We ran r²SCAN+rVV10 on a freestanding (110)-oriented tetragonal ZrO2 (P42/nmc) thin film with a thickness of 7 cation layers (indexed on a 3.6 × 3.6 × 5.2 Å cell, bare) (remark: not checked against measurements; it may have no barrier to the lower form; only metastable) and found that its E_rel with respect to the lowest minimum located for this film is 121 meV per cation.
We ran r²SCAN+rVV10 on a free-standing (101) film of 7 cation layers cut from polar orthorhombic (Pca21) Hf0.5Zr0.5O2 (polar axis c, Hf and Zr in alternate planes, bare) (remark: not checked against measurements; includes the effect of the field from its faces' net charge; it may have no barrier to the lower form; only metastable) and found that its E_rel with respect to the lowest minimum located for this film is 9 meV per cation.